Calculated properties

With HSE06, we obtain for a two-dimensional (2D) nanosheet of ordered In0.75Ga0.25Se0.75S0.25 (remark: doubtful) an ionization potential of 6.59 eV.